{"formula": "HgCd(CO3)2", "sg": "C2/c", "xc": "r2SCAN with spin–orbit coupling", "SOC-corrected r2SCAN band gap [eV]": 1.94}